Task: estimate the r2SCAN meta-GGA result for Ca substituting for Ag in Ag3NO3Se (space group R3c) (1 in 12).
Answer: calculated widest gap near the Fermi level 0.629 eV and calculated gap between filled and empty levels 0.000 eV

Task: estimate the HSE06 hybrid DFT result for Rb6HgS4 (space group P63mc).
Answer: calculated widest gap near the Fermi level 2.501 eV and calculated gap between filled and empty levels 2.501 eV

Task: estimate the PBE0 result for Sc7YN8 (space group Pmmm, No. 47).
Answer: calculated widest gap near the Fermi level 1.584 eV and calculated gap between filled and empty levels 1.584 eV

Q: What does r2SCAN meta-GGA give for Zn substituting for Cu in KNaCuAs (space group P21/m) (1 in 8)?
A: The calculated widest gap near the Fermi level is 0.800 eV and the calculated gap between filled and empty levels is 0.000 eV.